Simulation summary

We ran LAK on r²SCAN geometries on an O atom (bonded to 1 Ga and 2 Zn; 3.10 Å from the defect) at interstitial H (charge -1; as H on metal; nearest metals Zn at 1.6 Å, Zn at 1.7 Å, Ga at 2.5 Å, Zn at 2.9 Å and Zn at 2.9 Å) in Ga-Zn-O in the amorphous phase (Ga:Zn at. ratio 1:2) (remark: such values missed their lab check; a learned potential made the glass; usually not the lowest form at this charge; includes a lasting rearrangement of the glass) and found that its ¹⁷O quadrupole coupling constant (C_Q) is 5.08 MHz. When an O atom (bonded to 2 In, 1 Ga and 1 Zn at 1.98 to 2.25 Å) in amorphous In-Ga-Zn oxide (In:Ga:Zn = 3:2:1) (defect-free, quenched sample 5) is calculated with HSE06 on r²SCAN geometries (remark: such values missed their lab check; a learned potential made the glass; the sign means little, as η is near 1), the ¹⁷O quadrupole coupling constant (C_Q) is -2.13 MHz. We ran LAK on r²SCAN geometries on an O atom (bonded to 1 Ga and 2 Zn; 3.84 Å from the defect) at an O vacancy (charge +2; the missing O was bonded to 3 Ga; nearest metals Ga at 1.6 Å, Ga at 2.1 Å, Ga at 2.7 Å, Ga at 2.7 Å and In at 3.2 Å) in melt-quenched amorphous InGaZnO4 (quench rate 3 K/ps) (remark: such values missed their lab check; a learned potential made the glass; includes a lasting rearrangement of the glass) and found that its ¹⁷O quadrupole coupling constant (C_Q) is 2.85 MHz. When an O atom (bonded to 3 In and 1 Zn; 2.81 Å from the defect) at an O vacancy (charge 0; the missing O was bonded to 2 In, 1 Ga and 1 Zn; nearest metals Zn at 1.7 Å, Ga at 2.0 Å, In at 2.4 Å, In at 2.6 Å and Ga at 3.2 Å) in a-In–Ga–Zn–O with cation ratio In:Ga:Zn = 4:1:1 is calculated with HSE06 on r²SCAN geometries (remark: such values missed their lab check; a learned potential made the glass), the ¹⁷O quadrupole coupling constant (C_Q) is 4.98 MHz. We ran LAK on r²SCAN geometries on an O atom (bonded to 1 In and 2 Ga; 3.88 Å from the defect) at an O vacancy (charge +2; the missing O was bonded to 1 In and 2 Ga; nearest metals Ga at 2.1 Å, Ga at 2.2 Å, In at 2.8 Å, In at 3.4 Å and In at 3.5 Å) in a-In–Ga–Zn–O with cation ratio In:Ga:Zn = 3:1:1 (remark: such values missed their lab check; a learned potential made the glass) and found that its ¹⁷O quadrupole coupling constant (C_Q) is 4.13 MHz. We ran HSE06 on r²SCAN geometries on an O atom (bonded to 1 Ga and 2 Zn; to 2 Ga and 2 Zn without the defect; 3.69 Å from the defect) at interstitial H (charge +1; as a hydroxyl; nearest metals Ga at 2.3 Å, Ga at 2.3 Å, Zn at 2.4 Å, Ga at 2.7 Å and Zn at 3.0 Å) in amorphous Ga-Zn oxide (Ga:Zn = 1:1) (remark: such values missed their lab check; a learned potential made the glass; includes a lasting rearrangement of the glass) and found that its ¹⁷O quadrupole coupling constant (C_Q) is -4.30 MHz. We ran LAK on r²SCAN geometries on an O atom (bonded to 1 In and 2 Ga; 2.49 Å from the defect) at an O vacancy with one H 3.9 Å away (charge -1; as H on metal; the missing O was bonded to 1 In, 2 Ga and 1 Zn; the metals nearest to the vacant site are Ga at 1.8 Å, In at 2.0 Å, In at 2.2 Å, Zn at 2.5 Å and In at 3.2 Å) in a-In–Ga–Zn–O with cation ratio In:Ga:Zn = 1:2:1 (remark: such values missed their lab check; a learned potential made the glass; the structure isn't a minimum in HSE06; metals trap two of the electrons, and in HSE06 such forms are almost never as stable as charge +1) and found that its ¹⁷O quadrupole coupling constant (C_Q) is 4.76 MHz. When an O atom (bonded to 3 Ga; 2.94 Å from the defect) at an O vacancy holding one H (charge +1; as H on metal; the missing O was bonded to 3 Ga; nearest metals Ga at 1.7 Å, Ga at 1.9 Å, Ga at 2.4 Å, Ga at 3.6 Å and Ga at 3.8 Å) in a-In–Ga–Zn–O with cation ratio In:Ga:Zn = 1:4:1 is calculated with LAK on r²SCAN geometries (remark: such values missed their lab check; a learned potential made the glass), the ¹⁷O quadrupole coupling constant (C_Q) is 3.84 MHz. We ran r2SCAN meta-GGA on an O atom (bonded to 2 In and 2 Zn; 3.84 Å from the defect) at an O vacancy holding one H (charge +1; as H on metal; the missing O was bonded to 3 In and 1 Zn; nearest metals In at 2.0 Å, In at 2.3 Å, Zn at 2.6 Å, In at 2.7 Å and In at 3.6 Å) in In-Zn-O in the amorphous phase (In:Zn at. ratio 1:3) (remark: such values missed their lab check; a learned potential made the glass) and found that its ¹⁷O quadrupole coupling constant (C_Q) is 1.75 MHz and its electric field gradient asymmetry parameter is 0.67. When an O atom (bonded to 1 In and 3 Zn at 1.94 to 2.24 Å) in In-Zn-O in the amorphous phase (In:Zn at. ratio 1:2) (defect-free, quenched sample 6) is calculated with HSE06 on r²SCAN geometries (remark: such values missed their lab check; a learned potential made the glass), the ¹⁷O quadrupole coupling constant (C_Q) is 3.92 MHz. When an O atom (bonded to 4 In; 3.91 Å from the defect) at interstitial H (charge +1; as a hydroxyl; nearest metals In at 2.4 Å, In at 2.4 Å, In at 2.5 Å, In at 2.7 Å and In at 3.5 Å) in In2O3 in the amorphous phase is calculated with LAK on r²SCAN geometries (remark: such values missed their lab check; a learned potential made the glass; the structure isn't a minimum in HSE06), the ¹⁷O quadrupole coupling constant (C_Q) is -1.38 MHz. We ran r2SCAN meta-GGA on an O atom (bonded to 2 Ga and 1 Zn at 1.81 to 1.99 Å) (the higher in coupling of 2 such) in amorphous Ga-Zn oxide (Ga:Zn = 2:1) (defect-free, quenched sample 6) (remark: such values missed their lab check; a learned potential made the glass; the sign means little, as η is near 1) and found that its ¹⁷O quadrupole coupling constant (C_Q) is 4.33 MHz and its electric field gradient asymmetry parameter is 0.98.